Compound & Symmetry & Functional & NN Co–Zn separation [Å] & NN Mg–Co separation [Å] & NN Ag–Zn separation [Å] \\
\hline
Mg2Co2AgZn5 & P4/mbm & r2SCAN & 2.38 & 2.58 & 2.78 \\